Calculated properties

Formula; Symmetry; System; Method; Remark; Result
zinc-blende boron phosphide; F-43m; Ni at the B position; G₀W₀@r²SCAN + r²SCAN relaxation energies; "less sure for a partly filled d or f shell; not converged with the cell's size; not checked against measurements"; "(0/+1) CTL above the VBM 0.47 eV; (−1/0) CTL above the VBM 1.46 eV"
gas-phase ion-pair formation e⁻ + BMe2(OH) → BMe2⁺ + OH⁻ + e⁻; -; -; ωB97M-V//ωB97X-D3(BJ); not checked against measurements; reaction threshold energy from thermochemistry at 0 K 10.59 eV